{"compound": "P4/mmm FePt(001) on Fm-3m SnF3(100)", "method": "r2SCAN+rVV10 with HSE06 band edges", "remark": "this method failed a lab check: a barrier's change between two metals on one substrate", "n-SBH [eV]": 0.38, "p-SBH [eV]": 3.59}
{"compound": "monoclinic ScAl3N4(010) [wurtzite (11-20)] covered by orthorhombic ScSi(111)", "method": "r2SCAN+rVV10 with HSE06 band edges", "remark": "this method failed a lab check: a barrier's change between two metals on one substrate", "n-SBH [eV]": 2.07, "p-SBH [eV]": 2.97}
{"compound": "ZrB2/AlN(0001)", "method": "r2SCAN with HSE06 band edges", "remark": "this method failed its lab check", "n-SBH [eV]": 3.50, "p-SBH [eV]": 2.11}
{"compound": "Ir(111)/ML HfSe2", "method": "r2SCAN+rVV10 with HSE06 band edges", "remark": "the sheet didn't stay whole; this method failed a lab check: a barrier's change between two contacts, against spectra", "n-SBH [eV]": 0.552, "p-SBH [eV]": 0.584}
{"compound": "Ni2P/6H-SiC(0001)", "method": "r2SCAN with HSE06 band edges", "remark": "this method failed its lab check", "n-SBH [eV]": 1.36, "p-SBH [eV]": 1.55}
{"compound": "Lu3Si5/Si(110), with As segregated at the interface", "method": "r2SCAN with HSE06 band edges", "remark": "this method failed its lab check", "n-SBH [eV]": 0.37, "p-SBH [eV]": 0.75}
{"compound": "trigonal SrZn2As2(10-11) covered by cubic LaS(100)", "method": "r2SCAN+rVV10 with HSE06 band edges", "remark": "this method failed a lab check: a barrier's change between two metals on one substrate", "n-SBH [eV]": 0.22, "p-SBH [eV]": 0.86}
{"compound": "hexagonal YInO3(11-20) covered by tetragonal Zr2Si(211)", "method": "r2SCAN+rVV10 with HSE06 band edges", "remark": "this method failed a lab check: a barrier's change between two metals on one substrate", "n-SBH [eV]": 0.16, "p-SBH [eV]": 3.41}